Computed values

With r2SCAN, we obtain for interstitial H in amorphous In-Al oxide (In:Al = 2:1) (12 sampled sites that can trap electrons, Fermi level at the conduction band minimum) (remark: a learned potential made the glass; not checked against measurements) a fraction of sites for which q = +1 is the stable charge state of 100 %.
Calculations on a singly H-occupied O vacancy in amorphous In₂O₃ (150-atom supercells) (electron chemical potential at the CBM, 7 sampled sites that can bind excess electrons) with HSE06 (relaxed in HSE06) (remark: a learned potential made the glass; not checked against measurements) yield a fraction of sites for which q = +1 is the stable charge state of 100 %.